Computed values

| formula | system | theory | remark | result |
|---|---|---|---|---|
| two-atom system of uncharged Br and Ru in free space | energies in the center-of-mass system, collision at zero impact parameter, lowest state found | scalar-relativistic r2SCAN | not checked against measurements | turning-point distance for a collision energy of 1000 eV 0.639 Å; turning-point distance for a collision energy of 3000 eV 0.4607 Å |
| an isolated pair of neutral Na and Kr atoms | lowest electronic state found, head-on collision, by centre-of-mass energy | scalar-relativistic CCSD(T) | not checked against measurements | turning-point distance for a collision energy of 1000 eV 0.4672 Å; turning-point distance for a collision energy of 3000 eV 0.3059 Å |
| two-atom system of uncharged Sc and Br in free space | energies in the center-of-mass system, collision at zero impact parameter, lowest state found | scalar-relativistic PBE0 | not checked against measurements | turning-point distance for a collision energy of 1000 eV 0.543 Å; turning-point distance for a collision energy of 3000 eV 0.3765 Å |
| two-atom system of uncharged Li and W in free space | energies in the center-of-mass system, collision at zero impact parameter, lowest state found | scalar-relativistic Hartree-Fock | not checked against measurements | turning-point distance for a collision energy of 300 eV 0.535 Å; turning-point distance for a collision energy of 1000 eV 0.349 Å; turning-point distance for a collision energy of 3000 eV 0.219 Å |
| two-atom system of uncharged Cu and Sn in free space | energies in the center-of-mass system, collision at zero impact parameter, lowest state found | scalar-relativistic Hartree-Fock | not checked against measurements | turning-point distance for a collision energy of 1 eV 2.043 Å; turning-point distance for a collision energy of 3 eV 1.867 Å; turning-point distance for a collision energy of 10 eV 1.614 Å; turning-point distance for a collision energy of 30 eV 1.368 Å; turning-point distance for a collision energy of 100 eV 1.106 Å; turning-point distance for a collision energy of 300 eV 0.870 Å |
| an isolated pair of neutral Be and Cs atoms | lowest electronic state found, head-on collision, by centre-of-mass energy | scalar-relativistic CCSD(T) | not checked against measurements | turning-point distance for a collision energy of 1000 eV 0.3842 Å; turning-point distance for a collision energy of 3000 eV 0.238 Å |
| two-atom system of uncharged Mo and Xe in free space | energies in the center-of-mass system, collision at zero impact parameter, lowest state found | scalar-relativistic r2SCAN | not checked against measurements | turning-point distance for a collision energy of 1 eV 2.541 Å; turning-point distance for a collision energy of 3 eV 2.242 Å; turning-point distance for a collision energy of 10 eV 1.883 Å; turning-point distance for a collision energy of 30 eV 1.584 Å; turning-point distance for a collision energy of 100 eV 1.264 Å; turning-point distance for a collision energy of 300 eV 0.980 Å |
| two-atom system of uncharged S and Pb in free space | energies in the center-of-mass system, collision at zero impact parameter, lowest state found | scalar-relativistic LDA | not checked against measurements | turning-point distance for a collision energy of 300 eV 0.851 Å; turning-point distance for a collision energy of 1000 eV 0.613 Å; turning-point distance for a collision energy of 3000 eV 0.4274 Å |